HSEsol run on La₄RhLi₃ in Pmm2 finished: theoretical band gap = 0.0 eV
r2SCAN meta-GGA run on vacancy-ordered double perovskite cesium platinum iodide, +1.5% biaxial strain in the (111) plane, other dimensions held finished: mean distance to the nearest neighbour = 3.015 Å, shortest distance from Pt to its first shell of neighbours = 2.702 Å, longest distance from Pt to its first shell of neighbours = 2.702 Å